DFT results

[r²SCAN+rVV10] clean Ge(001)-2×1, strained by −3.0% in its plane, neutral Si atom on Ge's site, 1.20 nm² cell: average Si–host bond length for Si in the sixth atomic layer = 2.38 Å, mean length of the Si atom's bonds to the host (in the ninth atomic layer) = 2.38 Å
[r²SCAN+rVV10] clean GaAs(001)-c(4×4)α, neutral Si atom on Ga's site, 1.28 nm² cell (remark: the reference has a trapped carrier, so it depends on that one's depth): mean Si–host bond length ⟨d⟩ at a site in the outermost atomic layer = 2.40 Å, ⟨d(Si–host)⟩ for Si in atomic layer 3 = 2.39 Å, mean length of the Si atom's bonds to the host (in the fifth atomic layer) = 2.38 Å, mean length of the Si atom's bonds to the host (in the seventh atomic layer) = 2.38 Å, mean length of the Si atom's bonds to the host (in the ninth atomic layer) = 2.39 Å